Calculated properties

RuCl2(CO)3* ⟶ RuCl2(CO)2* + CO* on Ru/Si-terminated RuSi(110) with the CsCl structure and an Si areal density of 14.4 per nm², 0.97 nm² cell
functional: r²SCAN+rVV10//rev-vdW-DF2
remark: the same calculation in rev-vdW-DF2 missed its lab check on clean surfaces' barriers; the surface itself rearranges; the barrier may be too high, as the path starts above the reactants' lowest state; only an estimate, as no saddle converged
activation barrier from the adsorbed reactant: 0.76 eV

reaction Ru(CO)4* → Ru(CO)3* + CO* on Al-terminated RuAl(100) whose surface already holds 5.6 CH3 per nm², 1.07 nm² cell
functional: r²SCAN+rVV10//rev-vdW-DF2
remark: the same calculation in rev-vdW-DF2 missed its lab check on clean surfaces' barriers; the layer rearranges into a higher form than its reference, and a lower one may exist
activation barrier from the adsorbed reactant: 0.10 eV
energy of the transition state relative to the gas-phase reactant: -2.04 eV
energy of the transition state less that on the clean surface, both relative to the gas: 1.11 eV

MoOCl4(ads) → MoOCl3(ads) + Cl(ads) on tetragonal MoSi2(112) (Si termination, Cl precoverage 6.5 nm⁻²), 1.24 nm² cell
functional: optB88-vdW//rev-vdW-DF2
remark: the same calculation in rev-vdW-DF2 missed its lab check on clean surfaces' barriers; the surface itself rearranges; the layer rearranges into a higher form than its reference, and a lower one may exist; an adsorbed state may be short-lived; the saddle has no imaginary mode on a rigid slab; may include a further rebuilding of the surface
activation barrier from the adsorbed reactant: 0.83 eV

the reaction CH3CH2OH* → CH3CHOH* + H* on Rh(111) precovered with 1.9 acac per nm², 1.57 nm² cell, acac: acetylacetonate
functional: RPBE//rev-vdW-DF2
remark: the reactant is unbound in this method, so this means little
activation barrier from the adsorbed reactant: 1.03 eV